1. Se2S (C2/m): r²SCAN+rVV10 net magnetic moment 0.00 μB per atom
2. monoclinic Ba<sub>3</sub>Nb<sub>5</sub>O<sub>14</sub>N (Cm): r²SCANh calculated least direct gap 1.63 eV, density 5.74 g/cm³
3. monoclinic SrSc<sub>2</sub>Se<sub>4</sub> (P2/m): r²SCAN+rVV10 lattice thermal conductivity in its best direction at 300 K by the Boltzmann equation in r2SCAN 5.64 W/(m K)
4. CdI2-type magnesium dichloride: HSE06+D3 net magnetic moment 0.00 μB per atom